DFT results

methylated amorphous SiO2 (a model of SiOCH), with 2.8 Si-CH3 and 1.4 OH per nm², dicarbonyl(cyclopentadienyl)cobalt adsorbed, 1.45 nm² cell by rev-vdW-DF2//r2SCAN+rVV10 (remark: not checked against measurements; one patch of a glass that a learned potential made; the slab may have a lower form) => adsorption energy of the intact molecule, negative when bound -0.63 eV